Computed values

## ordered BaSi1.25Ge0.75 (R3)
sX-LDA results
remark: doubtful: it includes the strain energy of another functional's geometry
mixing energy relative to BaSi2 and BaGe2 in the P4332 structure: 7.618 meV/atom